Calculated properties

Within rev-vdW-DF2, a freestanding sheet of SnPtS2Se2 (P2/m) (1-layer) is found to have a formation energy per atom of -0.39 eV/atom.
Within GGA-PBEsol, a (0001) slab of hcp cadmium metal (P6_3/mmc) (7.9 Å thick film) is found to have an avg. NN distance rNN of 2.994 Å, a distance between the top and bottom atomic planes of the slab of 5.445 Å and a minimum nearest-neighbour distance of 2.994 Å.
Mo substituting for Pd in PdTe2 (P-3m1) (under -1% of biaxial strain in the (0001) plane, 11.1% Mo) was studied in GGA-PBEsol, where its a-axis length equals 3.998 Å, its length of lattice vector c equals 5.209 Å, its average of the 6 shortest interatomic distances from the doping site equals 2.706 Å and its lattice volume change on a per-atom basis equals 1.443 %.
Within LAK, a P substitutional on Si (PSi) (site 1 of 10) in GeSi5 (Cm) (1 out of 30) is found to have a theoretical electronic gap between occupied and empty levels of 0.000 eV.